Simulation summary

wurtzite aluminum nitride, Be_Al–Hf_Al, C1-symmetric defect with net charge +1 / PBEsol at r2SCAN's lattice / mean Be–N distance (defect Be to 3 N neighbours) 1.711 angstrom